DFT results

[r²SCAN] rhombohedral Pd7Ag6 (space group R-3m, no. 166), (10-11) slab, 8.8-Å-thick slab: average distance from each atom to its closest neighbor = 2.686 Å, slab thickness between the outermost nuclei = 8.114 Å, minimum interatomic distance = 2.586 Å
[PBEsol] hexagonal MnAu3 (space group P6_3/mmc, no. 194), (0001) slab, 9.4-Å-thick slab (remark: not the ground state): average distance from each atom to its closest neighbor = 2.800 Å, slab thickness between the outermost nuclei = 7.110 Å, minimum interatomic distance = 2.777 Å
[PBEsol] Y2PtSi, (001)-oriented slab, ca. 7 Å thick, in the ordered crystal's own setting, outermost Y sites occupied by La: average distance from each atom to its closest neighbor = 2.759 Å, thickness between the outermost atoms = 6.307 Å, distance from a substituted site to the nearest host atom in the film = 2.845 Å
[PBEsol] Au6Cu5In, (001)-oriented slab, thickness ≈ 13 Å, indexed as {110} in the underlying cubic cell, Pt substituted for the outermost Au: average distance from each atom to its closest neighbor = 2.632 Å, thickness between the outermost atoms = 11.21 Å, distance from a substituted site to the nearest host atom in the film = 2.610 Å